DFT results

Crystal & Space group & Method & Crystallographic density D_x [g cm⁻³] & Energy relative to the most stable decomposition products [meV per atom] & Atomization energy per atom [eV per atom] \\
\hline
HZO & P21 & r2SCAN meta-GGA & 7.94 & 1 & 7.68 \\